With DFT-PBEsol, we obtain for Ag2CdGeSeTe3 (P1) (remark: doubtful: a label or description may not fit the structure that was computed) a ΔE relative to the Cm ordered structure (50% unlike pairs) of 0.081 meV/atom. With CAM-B3LYP, we obtain for C3GeSi2 (Cm) (remark: doubtful: it includes the strain energy of another functional's geometry) a ΔE relative to the Cm ordered structure (50% unlike pairs) of -0.175 meV/atom.